DFT results

[r2SCAN+U+rVV10] VBr₂ [P-3m1]: net spin moment = 0.00 Bohr magnetons per atom
[r2SCAN+U+rVV10] Mn₂RbCl₆ [P4/mmm]: net spin moment = 1.00 Bohr magnetons per atom
[PBE] Ga₂BeIr₂Nb₂ [I-42d]: mean atomic volume = 15.9 Å3/atom
[r2SCAN] TeSeO₄ [Ima2]: net spin moment = 0.00 Bohr magnetons per atom
[the free ion's multiplets] ScSmSb [I4/mmm]: free-ion μ_eff of the f ion at 300 K = 1.6 μB
[r2SCAN+U] TaFeSr₂O₆ [P4/mmm]: crystal density = 6.47 g/cm³, energy relative to competing phases = 49 meV atom⁻¹
[r2SCAN+rVV10] Cu₂GeBr₄ [Cmmm]: formation energy = -0.38 eV/atom
[PBE] GaNiTi [P-62m]: net spin moment = 0.00 Bohr magnetons per atom
[r2SCAN] ThSbN [I4/mmm]: crystal density = 8.62 g/cm³, energy relative to competing phases = 8 meV atom⁻¹, crystal binding energy relative to isolated atoms = 5.89 eV/atom, DOS at E_F = 0.18 per eV per atom
[r2SCAN+rVV10] RuOClF₂ [P4₂/mnm]: site magnetic moment (max.) = 1.17 μB, μ_0M = 0.00 T, energy gain of the FM state over the most stable alternative spin configuration = -205.4 meV per magnetic atom
[HSE06] LuLaO₂F₂ [P2/c]: formation energy = -3.98 eV/atom
[r2SCAN+U] BaCoFe3O7 [P1]: mean atomic volume = 13.2 Å3/atom
[r2SCAN] AlIrNiSi [P2₁], no spin: calculated band gap = 0.00 eV
[r2SCAN] SrSO₄ [I4₁/amd]: formation energy = -2.38 eV/atom; vs observed: SrSO4 (Pnma): formation enthalpy -1454 kJ/mol (298 K)
[r2SCAN] Pt₂LuGd₂ [P4/mbm]: crystal density = 12.37 g/cm³, energy relative to competing phases = 34 meV atom⁻¹, crystal binding energy relative to isolated atoms = 5.83 eV/atom, DOS at E_F = 0.53 per eV per atom
[HSE06] CdMg₅Sb₄ [P3m1]: calculated band gap = 0.32 eV